Computed values

Formula	Space group	Theory	Computed band gap [eV]
InAm2SbO7	Imma	r2SCAN meta-GGA	0.32
CoAuTe4	C2/m	r2SCAN+rVV10	0.00
Sc3AgAl3Ge2	P-62m	r2SCAN meta-GGA	0.00
C8H9NO4S	P-1	HSE06 hybrid DFT	3.77